Formula & Method & Remark & Migration barrier of the S_Cu–V_Cu complex in the [-111] direction [eV] & Migration barrier of the S_Cu–V_Cu complex in the [2-57] direction [eV] \\
\hline
S diffusion along the Σ13 (431)[-111] symmetric tilt grain boundary in fcc Cu & GGA-PBEsol & the same calculation in r2SCAN missed its lab check & 1.22 & 1.22 \\